DFT results

LuSc3Ir4 (Im-3m, cubic) by phonons alone in r2SCAN, at 300 K → electron λ_mfp (300 K, r2SCAN) 88.3 nm
Mg11N (P-3m1, trigonal) by phonons alone in r2SCAN, at 300 K → electron λ_mfp (300 K, r2SCAN) 14.4 nm
Ti2MoC2N (P6_3/mmc, hexagonal) by phonons alone in r2SCAN, at 300 K → electron λ_mfp (300 K, r2SCAN) 1.7 nm
Zr2B2C (R-3m) by phonons alone in r2SCAN, at 300 K → electron λ_mfp (300 K, r2SCAN) 35.7 nm
ScMgAg2 (Fm-3m, cubic) by phonons alone in r2SCAN, at 300 K → electron λ_mfp (300 K, r2SCAN) 8.0 nm
LuNi2CuZn2 (Cmmm, orthorhombic) by phonons alone in r2SCAN, at 300 K → electron λ_mfp (300 K, r2SCAN) 10.7 nm
Tm2Re3Os (P6_3/mmc, hexagonal) by phonons alone in r2SCAN, at 300 K → electron λ_mfp (300 K, r2SCAN) 2.4 nm
ordered TbGe0.5Si0.5H (Amm2, orthorhombic) by phonons alone in r2SCAN, at 300 K → electron λ_mfp (300 K, r2SCAN) 14.7 nm
Hf2B2C (R-3m) by phonons alone in r2SCAN, at 300 K → electron λ_mfp (300 K, r2SCAN) 35.7 nm
TbNiGeH2 (P63/mmc) by phonons alone in r2SCAN, at 300 K → electron λ_mfp (300 K, r2SCAN) 11.3 nm
Nb10C7 (C2/m) by phonons alone in r2SCAN, at 300 K → electron λ_mfp (300 K, r2SCAN) 4.3 nm
SrC6F (P63/mmc) by phonons alone in r2SCAN, at 300 K → electron λ_mfp (300 K, r2SCAN) 19.8 nm
Rb2Au3 (Immm) by phonons alone in r2SCAN, at 300 K → electron λ_mfp (300 K, r2SCAN) 16.4 nm
LiCuSb (P6_3mc, hexagonal) by phonons alone in r2SCAN, at 300 K → electron λ_mfp (300 K, r2SCAN) 6.0 nm
SmPd5Ag4 (P4/mmm, tetragonal) by phonons alone in r2SCAN, at 300 K → electron λ_mfp (300 K, r2SCAN) 32.0 nm
YB4 (P4/mbm) by phonons alone in r2SCAN, at 300 K → electron λ_mfp (300 K, r2SCAN) 18.6 nm